With one-shot HSE06 on r2SCAN+rVV10 orbitals and geometries, we obtain for a free-standing (101) film of 6 cation layers cut from tetragonal (P42/nmc) Hf0.5Zr0.5O2 (indexed on a 3.6 × 3.6 × 5.2 Å cell, Hf and Zr in alternate planes, with 2 H2O taken up on each face, doped with 2 Gd for Hf and 1 O vacancy per 45 Å² cell, dopants in the middle layers) (remark: not checked against measurements) a dopant solution energy (bixbyite Gd2O3 consumed, monoclinic HfO2 formed) of -0.349 eV per Gd.
With PBEsol on r2SCAN+rVV10 geometries, we obtain for an isolated TiO2(101) slab of 6 cation layers cleaved from bulk anatase (I41/amd) (2×1 cell, bare, doped with 2 Gd for Ti and 1 O vacancy per 39 Å² cell, dopants in the outermost cation layer) (remark: not checked against measurements) a solution energy (taking up bixbyite Gd2O3 and giving off rutile TiO2) of 0.678 eV per Gd and a doping-induced change in the vacuum level difference (dopant-side surface minus opposite surface) of -1.30 eV.